DFT results

crystal  symmetry  system  theory  result
Ba2LaRuO6  R-3  +3% uniaxial strain along [0001], other dimensions held  GW (G0W0@r²SCAN)  calculated energy band gap 1.89 eV
WS₃  P2₁/c  -  DFT-PBEsol  hole effective mass (harmonic mean over directions) 1.679 m_0